{"formula": "Pt", "sg": "Fm-3m, no. 225", "case": "substitutional Re on the Pt site at the maximum of the generalized stacking fault energy (GSFE) curve for 1/6[11-2] slip on the (111) plane", "xc": "r²SCAN", "remark": "not checked against measurements; the reference site may not be converged", "segregation energy at the site closest to the fault plane (negative = bound) [eV]": -0.012, "ΔE_seg (most favorable site near the fault, negative = segregation favored) [eV]": -0.040, "change in fault energy per 1% of sites, estimated for a dilute random solid solution [mJ/m²]": -3.6}
{"formula": "Sc_Ni defect 1.4 Å beneath the Al-terminated (100) surface of NiAl", "xc": "r²SCAN+rVV10 on rescaled rev-vdW-DF2 geometries", "remark": "the same calculation in rev-vdW-DF2 missed its lab check on pure metals; metastable, as a structure with a displaced host atom lies lower", "seg. energy (ref. like site at depth 4.3 Å, negative favors this site) [eV]": -0.84}
{"formula": "Os", "sg": "P63/mmc, no. 194", "case": "Sc_Os at the (0001) I2 stacking fault", "xc": "PBEsol on r²SCAN geometries", "remark": "not checked against measurements", "segregation energy at the site closest to the fault plane (negative = bound) [eV]": -0.647}
{"formula": "Hf", "sg": "P63/mmc, no. 194", "case": "W_Hf at the (0001) I2 stacking fault", "xc": "PBEsol on r²SCAN geometries", "remark": "not checked against measurements; a lower structure may be missing", "segregation energy at the site closest to the fault plane (negative = bound) [eV]": -0.236}
{"formula": "single Nb dopant replacing a host atom 2.2 Å under the Ti(0001) surface", "xc": "rev-vdW-DF2", "remark": "this method missed its lab check on pure metals; magnetic, but relaxed without spin; reference state: magnetic, but relaxed without spin", "seg. energy (ref. like site at depth 4.5 Å, negative favors this site) [eV]": 0.02}
{"formula": "Re", "sg": "P63/mmc, no. 194", "case": "H interstitial at the (0001) I2 stacking fault", "xc": "RPBE on r²SCAN geometries", "remark": "not checked against measurements", "segregation energy at the lowest-energy site in the fault (negative = bound) [eV]": 0.117, "ΔE_seg (most favorable site near the fault, negative = segregation favored) [eV]": 0.061}
{"formula": "AlRu", "sg": "Pm-3m, no. 221", "case": "Cr_Ru at the (110) APB, with a shift of 1/2[1-11], after sliding sideways from the ideal structure", "xc": "PBEsol on r²SCAN geometries", "remark": "not checked against measurements", "segregation energy at the site closest to the fault plane (negative = bound) [eV]": -0.083, "segregation energy to the near-fault site favored by r2SCAN, though not by this method, with negative values indicating binding [eV]": -0.035}
{"formula": "GaP", "sg": "F-43m, no. 216", "case": "interstitial sodium at a coherent (111) twin boundary, a rotation twin, charge +1", "xc": "PBEsol on rescaled r²SCAN geometries (VASP)", "remark": "not checked against measurements; uncertain by about 0.005 eV from the potential step across the fault", "minimum segregation energy over sites in the planar fault, for the side of the polar fault on which the defect has the lower energy, negative if bound to the fault [eV]": -0.520}